Co2 In1 Mn1 [P4/mmm] by DFT-r2SCAN → largest spin moment within a sphere 3.35 μB